Simulation summary

* gas-phase reaction Hf(vinyl)(NMe2)3 → HfH(NMe2)3 + C2H2: PBE0-D3(BJ) (remark: not checked against measurements) enthalpy of activation, ΔH‡, at T = 298 K for one step 200.6 kJ/mol, activation entropy ΔS‡ at T = 298 K and p = 1 bar for a single step -11 J/(mol K)
* SnCl₄ + SiH₄ → Sn(SiH₃)Cl₃ + HCl (silylation, gas phase): PBE0-D3(BJ)//ωB97X-D3(BJ) (remark: not checked against measurements) activation enthalpy at 298 K relative to the separated reactants on the singlet surface 174.1 kJ/mol